Calculated properties

GaInCl2Br2 (C2/m)
functional: rev-vdW-DF2
V/N: 27 Å3/atom

TiTaSi4 (Amm2)
functional: SevenNet-l3i5 (machine-learned potential)
V/N: 15 Å3/atom

CuAl (P4/mmm), (001) biaxial strain, ε = +0.75%
functional: r2SCAN
density of electronic states g(E) within roughly 0.2 eV on either side of the Fermi level: 0.287 states/eV per atom
average Fermi velocity: 9.141 10⁵ m/s
strain energy: 0.994 meV per atom
mean in-plane stress (negative in compression): 1.106 GPa

FeCo3 (Pm-3m)
functional: PBEsol
remark: doubtful
average Fermi velocity: 2.942 10⁵ m/s